Simulation summary

surface reaction CH$_{3}$CH(CH$_{3}$)OH_ads → CH$_{3}$CH(CH$_{2}$)OH_ads + H_ads on single-crystal Rh(111) by harmonic transition-state theory on r²SCAN+rVV10//rev-vdW-DF2 (remark: the same calculation in rev-vdW-DF2 missed its lab check on barriers; the slab's lower magnetic state isn't used) → log10 of the forward rate constant in s⁻¹ at 200 °C 6.9, log10 of the forward rate constant in s⁻¹ at 300 °C 7.8, log10 of the forward rate constant in s⁻¹ at 400 °C 8.5, log10(k$_{rev}$/s⁻¹) at 300 °C, per site at unit coverages 6.8, common logarithm of the reaction probability per molecule striking the surface from the gas at 300 °C -0.3
(001)-oriented monoclinic HfO$_{2}$ on amorphous SiO$_{2}$, interstitial H (charge +1; 1.5 Å into the amorphous SiO2 from the interface; nearest its centre are H at 0.0 Å, O at 1.0 Å and O at 2.1 Å) in a stack by PBEsol on HSE06 geometries (remark: atoms' shifts narrowly missed their lab check; one small model of the interface) → defect-induced O 1s core-level binding-energy shift without final-state effects, for an individual atom 3.2 Å from the defect centre 0.33 eV, defect-induced O 1s core-level binding energy shift (initial-state approximation, mean of 2 atoms at 3.3 Å from the defect centre) 0.38 eV, defect-induced Si 2p core-level binding-energy shift without final-state effects, for an individual atom 3.3 Å from the defect centre 0.30 eV, defect-induced O 1s core-level binding-energy shift without final-state effects, for an individual atom 3.4 Å from the defect centre 0.22 eV, defect-induced Si 2p core-level binding-energy shift without final-state effects, for an individual atom 3.5 Å from the defect centre 0.28 eV, defect-induced O 1s core-level binding energy shift (initial-state approximation, mean of 3 atoms at 3.6 Å from the defect centre) 0.30 eV
a-InGaZnO (In:Ga:Zn = 1:2:1), O atom (bonded to 3 Ga; 2.61 Å from the defect) at interstitial H (charge +1; as a hydroxyl; nearest metals Ga at 2.3 Å, Zn at 2.4 Å, Ga at 2.5 Å, Zn at 2.7 Å and Ga at 2.9 Å) by r²SCAN (remark: such values missed their lab check; a learned potential made the glass) → electric quadrupole coupling constant C_Q of the O-17 nucleus 5.96 MHz, asymmetry η$_{Q}$ of the quadrupole coupling tensor 0.30
SiGe (F-43m), recoiling Si atom, bonded to 4 Ge, 144-atom cell at 0 K, kicked along [-1 1 0.2], 43° from pointing at a bonded neighbour, on a line that passes 0.5 Å from the Si atom 3.9 Å ahead, one trajectory after a recoil of 11.9 eV by HSE06 on r²SCAN geometries (remark: not checked against measurements) → highest potential energy of any trajectory frame, referenced to the ideal crystal 10.56 eV
the gas-phase dissociation InF3(NHMe2) → InF3 + HNMe2 by ωB97M-V//ωB97X-D3(BJ) (remark: not checked against measurements) → ΔE$_{diss}$(0 K) 1.66 eV
gaseous BMeCl, name: chloro(methyl)boron by CCSD(T)//ωB97X-D3(BJ) (remark: not checked against measurements) → vertical ionization energy 8.03 eV, vertical electron affinity (VEA) 0.30 eV, AEA 0.70 eV, vertical detachment energy (VDE) of the anion 1.22 eV
Cl atom loss from gaseous CF$_{2}$Cl to form CF$_{2}$ by PBE0-D3(BJ)//ωB97X-D3(BJ) (remark: not checked against measurements) → ΔE$_{diss}$(0 K) 2.39 eV
gaseous InMe(NCO), name: (isocyanato)(methyl)indium by r²SCAN-D4//ωB97X-D3(BJ) (remark: not checked against measurements) → vertical ionization energy 7.93 eV, adiabatic IP 7.06 eV, vertical electron affinity (VEA) 1.64 eV, AEA 2.09 eV, vertical detachment energy (VDE) of the anion 2.33 eV
vitreous Hf$_{2}$Si$_{2}$O$_{5}$N$_{2}$, reaction Si-O + HF → Si-F + H-O of one molecule with one Si-O bond, minimum encountered when sampling such bonds by PBE0-D3(BJ) on r²SCAN+rVV10 geometries (remark: the same calculation in r2SCAN+rVV10 missed its lab check on reaction energies; a learned potential made the glass; the search is unsure in glasses with a metal; the attacked bond doesn't fully break) → net reaction energy E$_{rxn}$ (reference: molecule in vacuum and empty glass matrix, negative values favorable) -0.83 eV
gas-phase ion-pair formation e⁻ + MgCp2 → MgCp⁺ + Cp⁻ + e⁻ by B2GP-PLYP-D3(BJ)//ωB97X-D3(BJ) (remark: not checked against measurements) → E$_{th}$ (thermochemical, 0 K) 8.22 eV
layered hexagonal (held flat) AlN with Ti on 4.17% of the cation sites and C on 4.17% of the anion sites, stress-free, one quasi-random Al46Ti2C2N46 cell by HSE06 on r²SCAN+rVV10 geometries (remark: not checked against measurements) → ΔE$_{v}$ relative to wurtzite (anion alignment) 1.06 eV, conduction band minimum relative to that of the wurtzite phase, anion-aligned -0.28 eV
amorphous InGaZnO4 (cooled at 270 K/ps), O atom (bonded to 2 In and 2 Ga at 1.85 to 2.31 Å), defect-free, quenched sample 5 by r²SCAN (remark: such values missed their lab check; a learned potential made the glass) → electric quadrupole coupling constant C_Q of the O-17 nucleus 2.67 MHz, asymmetry η$_{Q}$ of the quadrupole coupling tensor 0.60
gaseous Si(NEtMe)(OMe)2, name: (ethylmethylamido)dimethoxosilicon by binary-encounter-Bethe (BEB) theory on Hartree-Fock orbitals with an ωB97M-V threshold (remark: not checked against measurements) → maximum total electron-impact ionization cross section 21.2 Å², peak position of the electron-impact ionization cross section 80 eV
gaseous SiH(CF3), name: hydrido(trifluoromethyl)silicon by binary-encounter-Bethe (BEB) theory on Hartree-Fock orbitals with an ωB97M-V threshold (remark: not checked against measurements) → total cross section for ionization by electron impact at 100 eV 7.52 Å², total cross section for ionization by electron impact at 200 eV 6.52 Å², total cross section for ionization by electron impact at 500 eV 4.14 Å², total cross section for ionization by electron impact at 1000 eV 2.60 Å²
YNiSn (Pnma), r2SCAN structure, axes b < a < c by LAK + Boltzmann transport with a constant relaxation time (remark: the same calculation in r2SCAN missed its lab check on Hall coefficients for a constant mean free path; so anisotropic that a polycrystal's value can lie far from the mean) → low-field Hall coefficient R$_{0}$ for H ∥ a at T = 295 K 7.41 ×10⁻¹⁰ m³/C, weak-field ordinary Hall coefficient at 295 K with the magnetic field along the b axis -0.422 ×10⁻¹⁰ m³/C, 295 K low-field ordinary Hall coefficient (B along c, electrons negative, holes positive) 3.89 ×10⁻¹⁰ m³/C, 295 K ordinary Hall coeff. (low field, avg. over directions, − for electrons, + for holes) 3.62 ×10⁻¹⁰ m³/C
Zn(0001) single-crystal surface by r²SCAN+rVV10 → E$_{d}$ − E$_{F}$ (outermost-layer Zn atoms) -7.55 eV
vitreous Si$_{2}$N$_{2}$O, reaction Si-O + NH3 → Si-NH2 + H-O of one molecule with one Si-O bond, a single typical 1.64 Å bond between the attacked Si (bound to 1 O, 3 N) and the leaving O (bound to 2 Si, bond angle 114°) by PBE0-D3(BJ) on r²SCAN+rVV10 geometries (remark: not checked against measurements; a learned potential made the glass; other bonds change too) → encounter complex energy relative to the infinitely separated molecule and glass 0.20 eV
rutile stannic oxide, Zr atom occupying a Sn lattice site by r²SCAN → QTAIM charge of the Zr atom with the defect in the 0 charge state 2.74 e
diamond-cubic germanium, Ge self-interstitial, total magnetic moment 0 μB for q = +2 and 1 μB for q = +1 by DD-r²SCAN (remark: one charge is never the lowest (negative U)) → generalized coordinate change ΔQ, charge states +2/+1 10.64 amu^½ Å, largest atomic displacement between the +2 and +1 charge states 0.90 angstrom
a-InGaZnO (In:Ga:Zn = 1:3:2), O atom (neighbours Ga at 1.82 Å (which has 4 O), Ga at 1.83 Å (4 O), Zn at 2.06 Å (4 O); 3.9 Å from the defect) at an O vacancy (charge 0; the missing O was bonded to 1 In, 1 Ga and 1 Zn; nearest metals Zn at 1.7 Å, In at 2.0 Å, Ga at 2.6 Å, Zn at 3.2 Å and Ga at 3.6 Å), 1 eV line broadening, absolute energy scale set by the measured peak of ZnO by r²SCAN with half a core hole (remark: such values missed their lab check; a learned potential made the glass) → O K-edge absorption onset at a cross section of 0.25 Mb 532.70 eV, intensity-weighted mean energy of the O K-edge absorption (528–548 eV) 539.12 eV, O K-edge XAS peak position (1st of 3 peaks) 534.7 eV, O K-edge absorption peak energy (2nd of 3 peaks) 537.6 eV, hν at O K-edge XAS peak 3 of 3 541.0 eV
IrAl(001)/BaTiO$_{3}$(001)/IrAl(001) capacitor (P4mm film, Ir-terminated electrodes) under short-circuit boundary conditions, 16 cation planes thick, ending in TiO2 below and BaO above, CsCl-type IrAl strained to fit the film, abrupt single-domain model, polarized away from the top interface, planes counted from the interface that the polarization points away from by r²SCAN+rVV10 (remark: not checked against measurements; the electrode is strained by up to 6.2%) → out-of-plane polar displacement of cations relative to anions in cation layer 7 0.12 angstrom, out-of-plane polar displacement of cations relative to anions in cation layer 8 0.14 angstrom, out-of-plane polar displacement of cations relative to anions in cation layer 9 0.12 angstrom, out-of-plane polar displacement of cations relative to anions in cation layer 10 0.13 angstrom, out-of-plane polar displacement of cations relative to anions in cation layer 11 0.11 angstrom, out-of-plane polar displacement of cations relative to anions in cation layer 12 0.13 angstrom
amorphous In-Ga-Zn oxide (In:Ga:Zn = 1:1:2), O atom (bonded to 1 Ga and 2 Zn; 3.65 Å from the defect) at interstitial H (charge -1; as a hydroxyl; nearest metals Ga at 2.4 Å, In at 2.7 Å, In at 2.8 Å, Zn at 3.0 Å and In at 3.0 Å) by HSE06 on r²SCAN geometries (remark: such values missed their lab check; a learned potential made the glass; it may ionize in a larger cell; metals trap two of the electrons, and in HSE06 such forms are almost never as stable as charge +1; includes a lasting rearrangement of the glass) → electric quadrupole coupling constant C_Q of the O-17 nucleus 3.65 MHz
gaseous W(C2H4)(CO)4⁻, doublet, anion of: tetracarbonyl(ethylene)tungsten by ωB97X-D3(BJ) → lowest Hirshfeld spin population among the carbonyl ligands -0.04, max Hirshfeld ρ$_{spin}$ on one CO ligand 0.27
gas-phase ion-pair formation e⁻ + Ga(hfac) → Ga⁺ + hfac⁻ + e⁻, hfac: hexafluoroacetylacetonato by ωB97M-V//ωB97X-D3(BJ) (remark: not checked against measurements) → E$_{th}$ (thermochemical, 0 K) 6.49 eV
gas-phase reaction e + TaCl → Ta⁺ + Cl + 2e by CCSD(T)//ωB97X-D3(BJ) (remark: not checked against measurements; includes a large, rough spin-orbit shift; a ground state's spin is unsure; an atom's spin-orbit lowering may be too small) → E$_{th}$ (thermochemical, 0 K) 11.92 eV
the aqueous cleavage of the Si-Si bond of Si(SiH3)(OH)F-SiH3 (a cluster model of silicon) by F⁻, 3 further explicit waters, etchant at 1 mol/L, associative path by PBE0-D3(BJ)/SMD//B3LYP-D4 (remark: this method missed its lab check; in ωB97M-V/SMD it lies below a neighboring minimum, so is no barrier from that side) → ΔG of TS1 for Si-F bond formation at 25 °C with respect to the separate reactants 17.3 kJ mol⁻¹
monoclinic ZrO$_{2}$, space group P21/c, with Ca on 3.12% and Mo on 3.12% of cation sites, relaxed lattice parameters and positions (zero stress), one Zr$_{30}$CaMoO$_{64}$ SQS, no configurational averaging by r²SCAN+rVV10 (remark: not checked against measurements) → shortest axis of the pseudocubic unit cell 5.128 angstrom, intermediate pseudocubic lattice parameter 5.235 angstrom, max(a$_{pc}$, b$_{pc}$, c$_{pc}$) 5.281 angstrom
gas-phase reaction e + CuF(NH$_{2}$) → NH$_{2}$⁺ + CuF + 2e by ωB97M-V//ωB97X-D3(BJ) (remark: not checked against measurements; the double hybrid and the other functionals disagree) → E$_{th}$ (thermochemical, 0 K) 13.69 eV
Sc-substituted wurtzite AlN (16.7% cation-site substitution), (0001) thin film under -2% biaxial strain, one quasirandom Al$_{40}$Sc$_{8}$N$_{48}$ supercell, monodomain state by GGA-PBEsol (remark: not checked against measurements) → piezoelectric strain coefficient d$_{33}$,f of a clamped thin film, normal to the film plane 4.77 pm/V
Al$_{2}$CuMg intermetallic (Cmcm), r2SCAN-optimized geometry with lattice parameters a < c < b by PBEsol + Boltzmann transport with a constant relaxation time (remark: the same calculation in r2SCAN missed its lab check on Hall coefficients for a constant mean free path) → low-field Hall coefficient R$_{0}$ for H ∥ a at T = 295 K 1.10 ×10⁻¹⁰ m³/C, weak-field ordinary Hall coefficient at 295 K with the magnetic field along the b axis 1.70 ×10⁻¹⁰ m³/C, 295 K low-field ordinary Hall coefficient (B along c, electrons negative, holes positive) 2.23 ×10⁻¹⁰ m³/C, 295 K ordinary Hall coeff. (low field, avg. over directions, − for electrons, + for holes) 1.68 ×10⁻¹⁰ m³/C
Sb-substituted wurtzite AlN (16.7% cation-site substitution), relaxed lattice parameters and positions (zero stress), one Al$_{40}$Sb$_{8}$N$_{48}$ SQS, no configurational averaging by HSE → longitudinal acoustic velocity along c (open circuit) 8.99 km/s
amorphous HfO2 with 6.7 OH per nm², reaction [C4H10O3P]H* + Ru(EtCp)2 → [C4H10O3P]Ru(EtCp)* + EtCpH (Ru(EtCp)2 = bis(ethylcyclopentadienyl)ruthenium) at a full inhibitor layer of butylphosphonic acid (bound by BuPO3H2 + OH* → PC4H10O3* + H2O; 3.3 per nm²), 1.19 nm² cell by rev-vdW-DF2//r²SCAN+rVV10 (remark: not checked against measurements; from a constrained structure, not a true saddle; one patch of a glass that a learned potential made) → saddle-point energy relative to the isolated reactants 2.15 eV, E$_{TS}$ − E$_{IS}$, with the adsorbed state as initial state (IS) 2.86 eV